DFT results

formula & symmetry & case & functional & remark & result \\
\hline
rhombohedral KICl$_2$ & #166 & Te$_{I}$, 1 of 7 replaced & hybrid DFT (HSE06) & doubtful: the run may have ended in a false, metastable or unconverged electronic or spin state & calculated largest energy gap near the Fermi level 1.528 eV; calculated E$_{gap}$ (HOMO-LUMO) 0.000 eV \\
(11$\bar{2}$0)-oriented rhombohedral KBiTe$_2$ surface & #166 & film 6.8 angstroms in thickness & MACE-MPA-0 (machine-learned potential) & - & E$_{surf}$ 0.4 J/m^2 \\
monoclinic Ba$_3$Zn$_2$Sn$_2$Pb$_2$ & #8 & - & DFT (r2SCAN) & - & E$_f$ -0.6 eV/atom \\
Ta3C2 & R-3m & Zr substituting for Ta (6-fold site), 1 in 21 & r2SCAN-L & - & DOS within ~0.4 eV of E$_F$ 0.319 states/eV per atom \\
(100)-oriented tetragonal ScPt$_2$Zn surface & #119 & film 3.8 angstroms in thickness & DFT (PBEsol) & - & DOS within ~0.2 eV of E$_F$ 0.525 states/eV per atom \\
HfPd4Zn5 & P4/mmm & (101) surface, 12.1 Å film & hybrid DFT (HSE06) & - & WF 4.2 eV \\
rhombohedral In$_4$Ga$_3$P$_6$As & #160 & Ge$_{Ga}$ (site 1 of 3), 1 of 9 replaced & r2SCAN+rVV10 & doubtful & ΔE$_{sub}$ 1.5 eV \\
(11$\bar{2}$0)-oriented hexagonal KInO$_2$ surface & #194 & film 8.3 angstroms in thickness & hybrid DFT (HSE06) & - & mean nearest-neighbour distance 2.225 Å; slab thickness between the outermost nuclei 7.814 Å; minimum nearest-neighbour distance 2.013 Å \\